Simulation summary

PET-OMat-S (machine-learned potential) gives Fe6PtAg (space group P4/mmm) (remark: doubtful: it relaxed to a cell whose proportions differ from the given one's by over 8%) a min. optical phonon freq. at Γ (imag. as negative) of 107.9 cm^-1. DFT (PBEsol) gives BaCaTi₂O₆ (space group Fm3̄m) an E_f of -3.2 eV/atom. DFT (PBE) predicts that Ga₃O₄ (space group Fd3̄m) (same cell size and shape as Co₃O₄) has a calculated VBM–CBM gap of 0.0 eV. DFT (PBEsol) predicts that YNbO₄ (yttrium niobate) (space group P2₁/c) has a direction-averaged hole mass mh (harmonic mean) of 4.275 mₑ.